Au2NaCs3Sb2 [Pm, monoclinic] was studied in DFT (PBEsol), where its Cs-site bond distance averaged over the first neighbor shell equals 4.016 Å.
Cs2Ge2Se5 [P21/c] was studied in HSE06 hybrid DFT, where its Cs-site bond distance averaged over the first neighbor shell equals 3.796 Å.